Simulation summary

## α-MoB2 (#191), F substituting for B, 1 in 16
LDA results
remark: doubtful: it includes the strain energy of another functional's geometry
substitution energy E_sub: 1.54 eV

## Ta5Si3 (#69), Au substituting for Si (10-fold site), 1 in 12
PBEsol results
DOS within ~0.4 eV of EF: 0.323 states/eV per atom

## Pt5Cu (#6)
TM results
calculated VBM–CBM gap: 0.00 eV

## ordered Sc0.5In0.25Ga0.25N (#160), neutral missing N atom (next to 6 Sc), 32-atom cell, from the pure elements
MACE-MPA-0 (machine-learned potential) results
formation energy E_f: 3.98 eV

## A15 Mo3Pt (Pm-3n), Bi substituting for Pt, 1 in 8
r²SCAN+SOC results
DOS within ~0.4 eV of EF: 0.903 states/eV per atom

## BaMg3Ga2 (#2), neutral missing Ba atom, 36-atom cell
r2SCAN results
average outward displacement of the defect's nearest neighbors: 0.003 angstrom
maximum change in position of a host atom: 0.204 angstrom

## Ag2Te2Se (C2/m)
PBEsol results
V/N: 25.2 Å3/atom

## In7As2Sb5 (P1), neutral Sb interstitial, 42-atom cell
r2SCAN results
remark: doubtful: the moment doesn't fit the electron count, so bands are partly filled on this k-mesh
net spin magnetisation per cell: 0.750 μB
maximum spin magnetic moment on a single atom: 0.179 μB

## CrTi2ZrN4 (P4/mmm), neutral Ti-on-Zr antisite, 32-atom cell
HSE06 results
DOS within ~0.4 eV of EF: 0.312 states/eV per atom
spin polarisation of the electronic states near the Fermi level: 5.84 %
maximum spin magnetic moment on a single atom: 2.857 μB

## TiTaNb2Co8 (#115), neutral missing Nb atom, 24-atom cell
PBEsol results
DOS within ~0.4 eV of EF: 1.435 states/eV per atom
net spin magnetisation per cell: 0.001 μB
maximum spin magnetic moment on a single atom: 0.000 μB

## Ni6GeTe2(100) slab (#107), 5.5 Å film
HSE06 results
remark: doubtful: it includes the strain energy of another functional's geometry
surface energy γ: 1.16 J m⁻²

## Ti4P3 (#220), neutral missing Ti atom, 28-atom cell
LDA results
DOS within ~0.4 eV of EF: 0.653 states/eV per atom

## YAlO3 (#62), W substituting for Al, 1 in 8
mTASK results
net spin magnetisation per cell: 3 μB

## Cu2ZrTe3 (#12)
r2SCAN results
a-axis lattice constant: 20.55 angstrom
unit cell dimension b: 4.092 angstrom
c: 7.359 angstrom
mass density: 6.535 g/cm^3
mean NN distance: 2.619 angstrom
β (conventional cell): 99.18 deg

## La2Au2Ga (P4/mbm), (100) surface, 3.9 Å film
HSE06 results
WF: 3.44 eV

## BSe (Fmm2), sheet, 3 layers
HSE06+D3 results
ionisation energy: 5.87 eV

## Sr3Cu4As4 (#164), Ba substituting for Sr (site 2 of 2), 1 in 9
HSE06 results
DOS within ~0.4 eV of EF: 0.299 states/eV per atom

## LaPtAlSi2(100) slab (#107), 13.0 Å film
HISS results
WF: 3.99 eV

## Hf5Te4(101) slab (#87), 7.0 Å film
PBEsol results
WF: 3.81 eV

## CsRbCaCl4 (I4mm), (100) surface, 8.0 Å film
r2SCAN results
calculated VBM–CBM gap: 5.26 eV

## Ru3Ir (#187), Au substituting for Ru (next to 3 Ir and 9 Ru), 1 in 27
r²SCAN+SOC results
DOS within ~0.4 eV of EF: 0.838 states/eV per atom

## MgY2Sc(110) slab (#99), 9.9 Å film
SCAN+rVV10 results
DOS within ~0.2 eV of EF: 1.599 states/eV per atom

## MnFeSi2 (#123)
LDA results
DOS within ~0.4 eV of EF: 0.719 states/eV per atom

## Ti3Ir (#71)
r²SCAN+SOC results
DOS within ~0.2 eV of EF: 0.986 states/eV per atom
mean Fermi speed: 2.810 10⁵ m/s

## InGa5AlSb7 (#8), neutral missing Ga atom (site 3 of 5), 42-atom cell
r2SCAN results
remark: doubtful
net spin magnetisation per cell: 0.999 μB

## FrMnBr3(10-10) slab (#194), 13.2 Å film
PBEsol results
remark: not the ground state
ionisation energy: 4.37 eV

## Sc2InN(001) slab (#63), 6.7 Å film
AM05 results
remark: doubtful: it includes the strain energy of another functional's geometry
surface energy γ: 1.16 J m⁻²

## CaRu2As2 (#139)
HSE06 results
remark: doubtful: it includes the strain energy of another functional's geometry
enthalpy of formation: -0.82 eV per atom

## La2OS2, (010) surface slab, about 8 Å thick (on the ordered crystal's own axes), with Te for the outermost S
PBEsol results
mean NN distance: 2.628 angstrom
thickness between the outermost atoms: 6.878 angstrom
nearest-neighbour distance from a substitution site to the rest of the slab: 3.163 angstrom

## MnFe5Co2 (Cmm2), (010) surface, 3.9 Å film
MEAM (force field) results
surface energy γ: 2.17 J m⁻²

## ordered HgSe0.2Te0.8 (#82), Ga substituting for Hg (next to 4 Te), 1 in 15
optB88-vdW results
remark: doubtful: it includes the strain energy of another functional's geometry
substitution energy E_sub: -0.25 eV

## Ba2Cu4SnSb3 (P-4m2), neutral B interstitial, 30-atom cell, from the pure elements
PBEsol results
formation energy E_f: 2.32 eV